{"formula": "substitutional Ag on the Cu sublattice at the (211) twin boundary of θ-CuAl₂", "case": "1.36 solute atoms/nm²", "xc": "RPBE", "remark": "not checked against measurements; may include another fault beside the boundary", "segregation energy from the same sort of site in bulk CuAl₂ (negative if bound) at the most stable site [eV]": -0.14}